The W_Hf-H_i associate in monoclinic hafnia in No. 14 (charge +1, spin 1, about C1 symmetry, nucleus: O with 1 W at 2.12 Å and 3 Hf at 2.15 to 2.27 Å, 2.12 Å from the atom with the most spin) was studied in r²SCAN on HSE06 geometries, where its nuclear quadrupole coupling constant of ¹⁷O equals -1.88 MHz and its N↑ − N↓ in the atom's Voronoi cell equals 0.061 electrons.
The N_O-Y_Zr associate in monoclinic zirconium dioxide (charge +1, spin 1/2, on the O site with 3 Zr at a mean 2.09 Å, about C1 symmetry, nucleus: O with 3 Zr at 2.08 to 2.17 Å, 2.63 Å from the atom with the most spin) was studied in r²SCAN on HSE06 geometries, where its nuclear quadrupole coupling constant of ¹⁷O equals 0.49 MHz and its N↑ − N↓ in the atom's Voronoi cell equals 0.033 electrons.
The Ge_Al-Zr_Al associate in α-aluminum oxide in No. 167 (charge -1, spin 1/2, about C3 symmetry, nucleus: O with 4 Al at 1.81 to 2.02 Å, 4.2 Å from the atom with the most spin, mean of 3 alike) was studied in HSE06 (remark: the sign means little, as η is near 1), where its nuclear quadrupole coupling constant of ¹⁷O equals 2.16 MHz and its EFG asymmetry parameter η equals 0.98.
Within r²SCAN on HSE06 geometries, the In_Ga-Mg_Ga associate in beta-gallium(III) oxide in No. 12 (charge +1, spin 1, on the Ga site with 6 O at a mean 2.00 Å and the Ga site with 6 O at a mean 2.00 Å, about C1 symmetry, nucleus: O with 2 Ga at 1.92 to 2.12 Å and 1 Mg at 2.15 Å, with the most spin) is found to have a nuclear quadrupole coupling constant of ¹⁷O of -11.7 MHz and a N↑ − N↓ in the atom's Voronoi cell of 0.763 electrons.